First-principles data

formula	symmetry	case	method	remark	formation energy relative to that of Cl's most stable site [eV]
Ir	Fm-3m	Cl on Ir's site	PBEsol	not checked against measurements; may not be converged with the cell's size	0.00